First-principles data

transition-state theory on HSE06-D3(BJ)//r2SCAN+rVV10 predicts that the reaction C6H4N3* + H* → benzotriazole at a full inhibitor layer of benzotriazole (bound by benzotriazole + OH* → C6H4N3* + H2O; 2.1 per nm²) on amorphous SiO$_{2}$ film surface with an areal OH density of 4.1/nm² (1.45 nm² supercell) (remark: r2SCAN+rVV10 missed its lab check on layers' densities and losses; one patch of a glass that a learned potential made; the saddle covers only part of the step; the slab has a lower form) has a log10 of net reaction events per site per second at 150 °C, disregarding competing reactions of -15.7, a log10 of net reaction events per site per second at 250 °C, disregarding competing reactions of -9.3, a log10 of net reaction events per site per second at 350 °C, disregarding competing reactions of -4.9 and a log10 of net reaction events per site per second at 450 °C, disregarding competing reactions of -1.8.
transition-state theory on r2SCAN+rVV10 predicts that the reaction [C6H5S]* + Mo(CO)6 → [C6H5S]Mo(CO)5* + CO at a full inhibitor layer of benzenethiol (bound by PhSH + NH2* → C6H5S* + NH3; 3.4 per nm²) on amorphous Si3N4 with 4.3 NH2 and 4.3 NH per nm² (1.16 nm² cell, gas at 10 Pa) (remark: not checked against measurements; an unconfirmed saddle; its edge-sharing tetrahedra may be unusually reactive; one patch of a glass that a learned potential made; the separated products may be too high; the slab has a lower form; with estimated vibrations) has a log10 of net reaction events per site per second at 150 °C, disregarding competing reactions of -27.7, a log10 of net reaction events per site per second at 250 °C, disregarding competing reactions of -22.5 and a log10 of net reaction events per site per second at 350 °C, disregarding competing reactions of -18.9.